Computed values

1. (11-20)-oriented PdTeSe surface (P3m1), d_slab = 3.9 Å: PBEsol (remark: doubtful: the gap is so narrow that the bands may be crossed or inverted) calculated minimum direct energy gap 0.498 eV
2. MoSn2 (P6_222): HSE06 (remark: doubtful: the step to a band edge, which was taken from another method's bands, may not hold here) calculated minimum direct energy gap 0.864 eV